Computed values

PBE gives the (11-20) face of CoP2V (space group P6_3/mmc, no. 194) (4.9 Å thick layer) a calculated energy band gap of 0.0 eV.
PET-OMat-S (machine-learned potential) gives the (001) face of ordered Ge0.5Si0.5O2 (space group P2_1, no. 4) (21.1 Å thick layer) an E_surf of 1.4 J/m^2.
WC gives the (110) face of zinc-blende CSi (7.7 Å thick hydrogen-passivated film) an IP of 5.1 eV.
WC predicts that the (11-20) face of AgAl2Ni (space group R-3m, no. 166) (4.2 Å thick layer) has a WF of 4.2 eV.